{"compound": "Mg6PtCu5", "space_group": "Cmmm", "method": "r2SCAN", "mean Bader basin volume V_Bader of Mg [Å³]": 5.7, "mean Bader basin volume V_Bader of Pt [Å³]": 31.7, "mean Bader basin volume V_Bader of Cu [Å³]": 23.4}
{"compound": "cubic InNaCs₂I₆", "space_group": "Fm3̄m, #225", "method": "r2SCAN+rVV10", "mean Bader basin volume V_Bader of Cs [Å³]": 43.2, "mean Bader basin volume V_Bader of Na [Å³]": 9.5, "mean Bader basin volume V_Bader of In [Å³]": 17.1, "mean Bader basin volume V_Bader of I [Å³]": 52.2}
{"compound": "monoclinic FeK₃S₃", "space_group": "P2₁/c, #14", "method": "r2SCAN+rVV10", "mean Bader basin volume V_Bader of K [Å³]": 21.8, "mean Bader basin volume V_Bader of Fe [Å³]": 11.8, "mean Bader basin volume V_Bader of S [Å³]": 36.5}
{"compound": "tetragonal Mo₃Nb₂Hf", "space_group": "P4/mmm, #123", "method": "r2SCAN", "mean Bader basin volume V_Bader of Hf [Å³]": 14.7, "mean Bader basin volume V_Bader of Nb [Å³]": 15.2, "mean Bader basin volume V_Bader of Mo [Å³]": 19.3}
{"compound": "triclinic C₁₀H₇BrN₂O₂", "space_group": "P1̄, #2", "method": "r2SCAN+rVV10", "mean Bader basin volume V_Bader of C [Å³]": 9.7, "mean Bader basin volume V_Bader of H [Å³]": 5.7, "mean Bader basin volume V_Bader of O [Å³]": 16.5, "mean Bader basin volume V_Bader of N [Å³]": 13.5, "mean Bader basin volume V_Bader of Br [Å³]": 36.0}
{"compound": "monoclinic Pt₃Rh₄Ni₂", "space_group": "C2/m, #12", "method": "r2SCAN", "mean Bader basin volume V_Bader of Ni [Å³]": 10.3, "mean Bader basin volume V_Bader of Rh [Å³]": 13.7, "mean Bader basin volume V_Bader of Pt [Å³]": 16.1}
{"compound": "Sr2Pd2Zn3", "space_group": "C2/m", "method": "r2SCAN", "mean Bader basin volume V_Bader of Sr [Å³]": 20.5, "mean Bader basin volume V_Bader of Pd [Å³]": 25.2, "mean Bader basin volume V_Bader of Zn [Å³]": 20.4}
{"compound": "triclinic Cu(C₃H₄O₃N)₂·2H₂O", "space_group": "P1̄, #2", "method": "r2SCAN+rVV10", "mean Bader basin volume V_Bader of N [Å³]": 11.4, "mean Bader basin volume V_Bader of H [Å³]": 3.9, "mean Bader basin volume V_Bader of Cu [Å³]": 9.7, "mean Bader basin volume V_Bader of C [Å³]": 7.4, "mean Bader basin volume V_Bader of O [Å³]": 15.6}